Computed values

self-trapped holes (a peroxide at charge +2) in amorphous InGaZnO4 (cooled at 270 K/ps), on atoms within a few Å of an O site at the top of the valence band, originally bonded to Zn at 1.95 Å, In at 2.10 Å, Ga at 2.12 Å, Ga at 2.13 Å by r2SCAN (remark: a learned potential made the glass; not checked against measurements, and a related check on crystals missed; a single hole may be bound too weakly; one site in one model; includes a lasting rearrangement of the glass) → (+/0) donor level below the conduction band 1.10 eV, (+/0) donor level above the valence band 0.23 eV